a-InGaZnO4 obtained at a quenching rate of 270 K ps⁻¹, 8 O atoms (those within 4 Å of the defect) at an O vacancy (charge 0; the missing O was bonded to 2 In and 1 Ga; nearest metals In at 1.0 Å, In at 2.2 Å, Ga at 2.9 Å, Ga at 3.4 Å and Zn at 3.7 Å); r2SCAN meta-GGA (remark: not checked against measurements; a learned potential made the glass; the structure isn't a minimum in HSE06); initial-state ⟨E_B(defect) − E_B(no defect)⟩ for the O 1s level of the same atoms -0.18 eV
gas-phase ion-pair formation e⁻ + SnMe2(NH2) → SnMe(NH2)⁺ + CH3⁻ + e⁻; CCSD(T)//ωB97X-D3(BJ) (remark: not checked against measurements); thermochemical onset at 0 K 9.21 eV
cluster of 6 Co atoms on the clean (100) surface of distorted cubic TaN, most stable configuration found, no reaction with the surface; r2SCAN+rVV10 (remark: this method missed its lab check; the slab's magnetism may be an artefact; a soft, vacancy-free slab, unlike the real crystal); energy per atom to break the cluster up completely into isolated adatoms on the surface 0.85 eV; dissociation energy for loss of one atom as an isolated adatom 1.09 eV; per-atom atomisation energy of the adsorbed cluster into gas-phase atoms, leaving the clean slab 3.72 eV; energy to split into supported clusters of 4 and 2 atoms 1.47 eV; energy to split into supported clusters of 3 and 3 atoms 1.34 eV
4H-silicon carbide, carbon divacancy, ground-state configuration in each charge state; r2SCAN meta-GGA (remark: not checked against measurements); trace of the relaxation volume tensor for q = +1, E_F at the VBM -2.4 Å³; Ω_rel for q = +1 with E_F at the conduction-band minimum -2.0 Å³; sensitivity of the defect formation energy to biaxial tensile strain in the (001) plane, charge state +1, electron chemical potential at the VBM 243 meV/%; strain derivative of the defect formation energy for uniaxial stress along [100] (tensile strain positive), charge state +1, E_F at the VBM, minimum over defect orientations -30 meV/%; maximum strain derivative of the defect formation energy over orientations, uniaxial tension along [100], charge state +1, Fermi level at the VBM 161 meV/%
bixbyite indium oxide, Sc atom occupying an In lattice site, In site in a shell of 6 O, mean radius 2.19 Å, charge states +1 and 0 with net moments of 1 μB and 0 μB respectively; HSE06 hybrid DFT (remark: from an extrapolated curve; such values missed their lab check); Franck–Condon relaxation energy in charge state +1 after a vertical transition from charge state 0 0.78 eV; Huang–Rhys S of the final charge state +1 after a vertical transition at the geometry of charge state 0 25
orthorhombic HfO2(100) slab supported on non-crystalline Al2O3, mean line of the regular O atoms inside the amorphous Al2O3 in a stack; r2SCAN ΔSCF on HSE06 geometries (remark: one small model of the interface; the band offset between the layers probably has the wrong sign); O 1s core-electron binding-energy shift ΔE_b against the site-averaged value inside orthorhombic HfO2 0.80 eV
pyrrole adsorbed on fluorinated α-Al2O3(0001), with 15.3 bridging F per nm², coverage 0.73 per nm², intact; r2SCAN+rVV10; minimum non-bonding separation of adsorbate C from surface Al 3.69 Å
an isolated pair of neutral Ca and W atoms, lowest electronic state found; scalar-relativistic r2SCAN; HOMO level at 0.7 Å separation -6.34 eV; HOMO level at 0.8 Å separation -5.63 eV; HOMO level at 0.9 Å separation -4.73 eV; HOMO level at 1 Å separation -5.22 eV; HOMO level at 1.1 Å separation -4.53 eV; HOMO level at 1.2 Å separation -3.61 eV
unsupported 5-cation-layer (111) slab cleaved from ferroelectric o-HfO2 (Pca21), unpassivated film, in-plane lattice biaxially strained by +1.5%, c is the polar axis; r2SCAN on r2SCAN+rVV10 geometries (remark: not checked against measurements); relative energy of the identically strained bulk counterpart (unstrained monoclinic P21/c bulk taken as zero) 73.8 meV per cation; vacuum level of the positively polarized surface relative to the negatively polarized surface -1.82 eV
amorphous Ga-Zn oxide (Ga:Zn = 1:2), O atom (neighbours Ga at 1.81 Å (which has 4 O), Zn at 1.91 Å (4 O), Zn at 1.93 Å (4 O); 2.6 Å from the defect) at interstitial H (charge -1; as H on metal; nearest metals Zn at 1.6 Å, Zn at 1.8 Å, Zn at 2.8 Å, Zn at 3.2 Å and Ga at 3.3 Å); LAK on r2SCAN geometries (remark: such values missed their lab check; a learned potential made the glass; usually not the lowest form at this charge; includes a lasting rearrangement of the glass); ¹⁷O quadrupole coupling C_Q (eQV_zz/h) 5.96 MHz; EFG asymmetry parameter η 0.10
α-quartz silica, Ge atom occupying a Si lattice site neighboring a native O interstitial, charge +1, spin 1/2, about C1 symmetry, nucleus: Si with 4 O at 1.61 to 1.64 Å, 3.22 Å from the atom with the most spin; HSE06 hybrid DFT (remark: the isotropic part lacks core polarization); ²⁹Si principal hyperfine coupling constant (smallest in magnitude) 0.01 MHz; ²⁹Si A-tensor principal component of second-largest magnitude 0.02 MHz; largest-magnitude principal value of the ²⁹Si hyperfine tensor -1.07 MHz
an isolated pair of neutral Sc and Rh atoms, lowest electronic state found, relative to the separate atoms; scalar-relativistic PBE0 (remark: not checked against measurements); interaction energy ΔE_int at 0.6 Å 928.2 eV; interaction energy ΔE_int at 0.7 Å 528.6 eV; interaction energy ΔE_int at 0.8 Å 299.5 eV; interaction energy ΔE_int at 0.9 Å 173.9 eV; interaction energy ΔE_int at 1 Å 102.9 eV; interaction energy ΔE_int at 1.1 Å 60.81 eV
the gas-phase dissociation Si(CF3)Cl3⁻ → Si(CF3)Cl2 + Cl⁻; ωB97M-V//ωB97X-D3(BJ) (remark: not checked against measurements); 0 K dissociation energy 2.07 eV
HfSiO4 glass, one H2 molecule, diffusion bottleneck of a single cell, in an Hf4Si2O6 ring, centered 2 Å from the closest atom of the guest-free glass, closest contact d(H–O) = 2.10 Å; transition-state theory on r2SCAN+rVV10 (remark: not checked against measurements; a learned potential made the glass; uncertain by an order of magnitude or more; a real film may be far more permeable); base-10 logarithm of the gas permeability of that cell in mol/(m·s·Pa) at 25 °C in the dilute limit -21.5; base-10 logarithm of the gas permeability of that cell in mol/(m·s·Pa) at 200 °C in the dilute limit -18.4; base-10 logarithm of the gas permeability of that cell in mol/(m·s·Pa) at 400 °C in the dilute limit -16.8; base-10 logarithm of the gas permeability of that cell in mol/(m·s·Pa) at 900 °C in the dilute limit -15.0
zinc-blende GeSi, F in an interstitial position, ordered structure, -1 charge state; DFT (PBEsol); shortest F–Si interatomic distance 1.92 Å; radial force constant of the shortest F–Si pair 0.8 eV/Å²; d(F–Si) for the 2nd–4th nearest Si atoms 2.49 Å; radial force constant k_r between F and each of the 2nd to 4th closest neighbouring Si atoms -0.4 eV/Å²; d_F–Ge (3 nearest Ge) 2.75 Å; k_stretch(F–Ge) for the 3 nearest Ge atoms 1.7 eV/Å²
C (carbon) (No. 227), substitutional Ru atom, ground-state configuration in each charge state; r2SCAN meta-GGA; relaxation volume in charge state 0 12.4 Å³; dE_f/dε for biaxial strain in the (001) plane, tension positive, q = 0 -623 meV/%; dE_f/dε (uniaxial stress ∥ [110], tensile ε > 0, q = 0) -307 meV/%
single gas-phase pair of neutral Co and Se atoms, lowest state found, V(r)/(Z_1Z_2e²/4πε_0r); scalar-relativistic r2SCAN (remark: not checked against measurements; r2SCAN's free Co atom has a configuration that isn't the lowest in CCSD(T)); screening function Φ(R = 1.5 Å) 0.000620; screening function Φ(R = 1.6 Å) 0.000184; screening function Φ(R = 1.8 Å) -0.000324; screening function Φ(R = 2 Å) -0.000533
gas-phase dissociative electron attachment e⁻ + Hf(MeCp)2Me(OMe) → Hf(MeCp)2Me + OCH3⁻; PBE0-D3(BJ)//ωB97X-D3(BJ) (remark: not checked against measurements); thermochemical onset at 0 K 3.02 eV
Cu5Ca (No. 191), r2SCAN-relaxed structure; HSE06 + Boltzmann transport with a constant mean free path (remark: not checked against measurements); transverse orbital magnetoresistance Δρ/ρ at Bλ = 100 T nm (averaged over three axes) 3.0 %; transverse orbital magnetoresistance Δρ/ρ at Bλ = 1000 T nm (averaged over three axes) 54 %; ordinary (orbital) longitudinal magnetoresistance averaged over three axes at a field–mean-free-path product of 100 T nm 1.4 %; ordinary (orbital) longitudinal magnetoresistance averaged over three axes at a field–mean-free-path product of 1000 T nm 22 %
mono-H-terminated Si(111), one H per top-layer Si, etch step (*Si)SiHF2 + HF(g) + H2O(g) → *SiH + H2O(g) + SiHF3(g) (HF breaking the last Si-Si back bond, with H2O as the proton's relay), cell area 1.15 nm²; rev-vdW-DF2//r2SCAN+rVV10 (remark: r2SCAN+rVV10 missed its lab check on barriers); E_a from the adsorbed state 1.06 eV; energy of the TS referenced to the separated reactants 0.30 eV; reverse barrier height referenced to the adsorbed products 1.91 eV
aqueous-phase scission of the niobium–oxygen bond in NbO(OH)2-ONbO(OH)2 (a molecular model for Nb2O5) by HCl, explicit solvation by 3 extra waters, 1 molar etchant in preassociated form, bond from metal to entering group formed first; LC-ωPBE-D3(BJ)/SMD//B3LYP-D4 (remark: this method missed its lab check; the metal has fewer neighbors than in many solids, so may react far more easily than its film; the metal may hold too few waters; ωB97M-V's barriers on metals are below measured ones; forms with a further bridge, which can be much lower, were left out); Gibbs energy of activation at 25 °C taken as the largest increase from the reactants or any preceding minimum 54.7 kJ mol⁻¹; common logarithm of the transition-state theory (TST) rate per bond per second with 1 molar pre-associated etchant at 25 °C 3.2
single gas-phase pair of neutral Te and Ta atoms, lowest-energy electronic solution found, head-on encounter, energy as E_CM; scalar-relativistic CCSD(T) (remark: not checked against measurements; lacks spin-orbit coupling, which matters here); distance of closest approach at 1 eV 1.964 Å; distance of closest approach at 3 eV 1.902 Å; distance of closest approach at 10 eV 1.759 Å; distance of closest approach at 30 eV 1.548 Å; distance of closest approach at 100 eV 1.259 Å
gas-phase dissociative electron attachment e⁻ + ZnCl2(NMe3) → ZnCl(NMe3)⁻ (as loosely held pieces) + Cl; r2SCAN-D4//ωB97X-D3(BJ) (remark: not checked against measurements); thermochemical onset at 0 K 3.18 eV
the reaction MoOCl4* → MoOCl3* + Cl* on Mo(110) precovered with 8.0 Cl per nm², 1.12 nm² cell; r2SCAN+rVV10//rev-vdW-DF2 (remark: the same calculation in rev-vdW-DF2 missed its lab check on clean surfaces' barriers; the layer rearranges into a higher form than its reference, and a lower one may exist; only an estimate, as no saddle converged; it binds differently on the clean surface; the clean surface's value is doubtful); coverage-induced shift of the transition-state energy from its clean-surface value, both relative to the gas phase 5.36 eV